Formula, Symmetry, System, Method, Remark, Result
Ca₂BiI, No. 166, "P2/m configuration, 50% heteroatomic pairs", RPA@r2SCAN, -, total-energy difference E − E(ordered R3̄m) -0.222 meV/atom
Co2Ni2Cu, R3m, -, r2SCAN-L, doubtful: it includes the strain energy of another functional's geometry, heat of formation 0.05 eV per atom
WSn₂S₆, No. 148, -, HSE06, doubtful: it includes the strain energy of another functional's geometry, heat of formation -0.40 eV per atom
Al7N5As2, R3m, -, PBEsol, -, average volume per atom 13.1 Å3/atom
C4H9P7, P21/m, on the lattice of C4H9As7, HSE12s, -, calculated band gap 0.00 eV
YBiO₂Se, No. 63, -, PBEsol, -, average volume per atom 17.6 Å3/atom
HfSn2S4Se2, Cm, -, rev-vdW-DF2, doubtful: the gap is so narrow that the bands may be inverted, m_e* 0.49 m_e
AlB₄N₅, No. 82, +3% axial strain along [001] at fixed cross-section, HSE06, -, ⟨d_NN⟩ 1.603 Å; shortest N–X distance (X in the first shell) 1.571 Å; longest center-to-vertex distance in the N coordination polyhedron 1.632 Å
WTiS₄, No. 187, -, rev-vdW-DF2, -, lowest q = 0 optical phonon frequency ν_opt (minus sign if imaginary) 29.21 cm^-1
Ta₃Nb₂VAs₃P₃, No. 5, -, PET-OMat-S (machine-learned potential), -, heat of formation -0.71 eV per atom
ZrW2VSi4, C2/m, -, PET-OMat-S (machine-learned potential), -, lowest q = 0 optical phonon frequency ν_opt (minus sign if imaginary) -148.0 cm^-1
Ti₂Co₂SiGe, No. 6, "Pm configuration, 42% heteroatomic pairs", r2SCAN, -, heat of formation -0.67 eV per atom
Ba₂AgLiTe₂F₂, No. 115, -, r2SCAN, -, a 4.537 Å; cell parameter along the c axis 9.664 Å; crystallographic density D_x 5.699 g/cm^3; ⟨d_NN⟩ 2.759 Å; shortest Te–X distance (X in the first shell) 2.847 Å; longest center-to-vertex distance in the Te coordination polyhedron 2.847 Å
Pb3F4Br2, P-3m1, -, LDA, -, average volume per atom 21.2 Å3/atom
SbScSeTe₂, No. 160, -, rev-vdW-DF2, -, calculated band gap 0.15 eV
AgLaO₂, No. 166, -, HSE06, -, calculated minimum direct band gap 4.307 eV